Simulation summary

Fe$_2$Pd$_3$Pt$_3$ (Pmmm)
functional: DFT-r2SCAN
D(E$_F$) with spin-orbit interaction: 0.67 per eV per atom